crystal  space group  theory  D(EF) [per eV per atom]
Au2ZnGeTe4  I-42m, #121  r²SCAN+rVV10  0.11
Y4CTeSe2  P2/m, #10  DFT (r2SCAN)  0.33
RuNiScP2  I-4m2, #119  DFT (r2SCAN)  0.59
Zr3C2  R-3m, #166  DFT (r2SCAN)  0.42
ThB2C  R-3m, #166  DFT (r2SCAN)  0.17
GaCu2OsSc4  R-3m, #166  DFT (r2SCAN)  0.54
Y2BC2  I4/mmm  DFT (r2SCAN)  0.47
MoTa3  Immm, #71  DFT (r2SCAN)  0.88